Computed values

PET-OMat-S (machine-learned potential) gives CoRhAs2 (Pmn21) a G_Hill of 60.09 GPa, a Hill-averaged Young's modulus of 158.8 GPa, a frequency of the highest optical mode at Γ in the computed cell of 283.9 cm⁻¹, a mixing enthalpy with respect to Pnma RhAs and Pnma CoAs of 38.21 meV/atom, a Voigt-Reuss-Hill Poisson ratio ν_VRH of 0.322 and a longitudinal acoustic velocity (polycrystalline average) of 5.116 km s⁻¹.
GGA-PBEsol predicts that ordered Hg₀.₁₂₅Zn₀.₈₇₅S (P3m1) (remark: doubtful) has an average ε∞ of 6.566, a κl,avg (300 K) of 5.234 W/(m K), a lattice thermal conductivity κ⊥ (normal to c) at 300 K of 6.749 W/(m K), a phonon thermal conductivity along the c-axis at 300 K of 2.203 W/(m K), an average lattice thermal conductivity of the isotopically pure crystal at 300 K of 5.599 W/(m K) and an orientationally averaged refractive index in the long-wavelength limit of 2.562.
RPA@r²SCAN predicts that KLi2F3 (Immm) has a formation energy of -3.07 eV per atom.
HSE06 predicts that NiRh₂CoLa₂ (C2/m) has a DOS near EF (about ±0.4 eV) of 0.543 states/eV per atom and a frequency of the highest optical mode at Γ in the computed cell of 248.4 cm⁻¹.
GGA-PBEsol gives Bi₂AgCuO₄ (C2/m) a bulk modulus K of 64 GPa.
r²SCAN predicts that RbO₂Cl (Cmcm) (-0.5% biaxial strain in the (001) plane) has an elastic strain energy of 0.135 meV/atom and an average in-plane normal stress (+ tensile, − compressive) of -0.218 GPa.
HSE06 predicts that D022 VAl3 (I4/mmm) (+4.5% shear strain between [100] and [001]) has a lowest zone-centre optic mode frequency (negative when imaginary) of 223.9 cm⁻¹.
r²SCAN+SOC gives Ni₆CuNb (Cmmm) (at 2 GPa) a volume of 11.3 Å³/atom.
vdW-DF3-opt1 gives NbCaNO₂ (I4cm) (remark: doubtful) a directional harmonic mean hole mass ⟨1/mh*⟩⁻¹ of 0.496 m_0.
GGA-PBEsol predicts that Zn₅V (P2/m) (on the lattice of ZrZn5) has a DOS near EF (about ±0.2 eV) of 0.458 states/eV per atom.
r²SCAN gives SnNiSc (F4̄3m) a formation energy of -0.66 eV per atom.
PBEsol+D3(BJ) gives Si₇C (P4̄m2) (at 15 GPa) a calculated energy band gap of 0.00 eV.
PET-OMAD-S (machine-learned potential) gives Cd2Mg2STe3 (Pmm2) a G_Hill of 12.83 GPa, a Hill-averaged Young's modulus of 34.86 GPa, a Voigt-Reuss-Hill Poisson ratio ν_VRH of 0.359, a longitudinal acoustic velocity (polycrystalline average) of 3.553 km s⁻¹, an isotropic aggregate VS of 1.666 km s⁻¹ and an elastic-constant Debye temperature TD of 177.9 K.
SG4 gives Pt₃La (Pm3̄m) (on the lattice of LaSn3) a DOS near EF (about ±0.2 eV) of 0.936 states/eV per atom.
GGA-PBEsol gives alpha-quartz GeO2 (P3121) (-3% biaxial strain in the (0001) plane) a calculated Eg^dir of 3.426 eV. As measured, unstrained GeO2 (hexagonal, quartz type, P3121) has a band gap of 6.6 eV.
HSE06 predicts that NiCoLa₂O₆ (R3̄) (+1.2% shear strain between [11-20] and [1-100]) has a maximum local spin moment of 1.576 Bohr magnetons.
mBEEF gives beta1-AlCu₃ (+2% uniaxial strain along [001]) a volume of 12.0 Å³/atom.
SevenNet-0 (machine-learned potential) gives RbPtO6Cl (P312) (remark: without LO-TO splitting) a highest optical phonon frequency at Γ of 690 cm⁻¹.
r²SCAN gives CuBaGe₃ (I4mm) a volumetric mass density of 6.564 g/cm³, a mean distance to the closest neighbouring atom of 2.710 angstrom, a unit cell dimension a of 4.553 angstrom, a cell parameter along the c axis of 10.22 angstrom and a Ge-site bond distance averaged over the first neighbor shell of 2.534 angstrom.
r²SCAN predicts that Zr₄Ti₂B₃C (C2) has an avg. NN distance at the Ti site (4 neighbors) of 2.239 angstrom.
r²SCAN+rVV10 predicts that ordered Zr₀.₅Ti₀.₅SSe (P3m1) has a calculated Eg^dir of 0.427 eV.
HSE06 gives Al₃Cu₂Ir (P3̄m1) a formation energy of -0.56 eV per atom.
GGA-PBEsol predicts that ordered K₀.₅Na₁.₅O (P4̄m2) has a me* of 0.34 m_0.
r²SCAN gives ordered Cd₀.₇₅Zn₀.₂₅Se₀.₅Te₀.₅ (Amm2) a volume of 30.3 Å³/atom.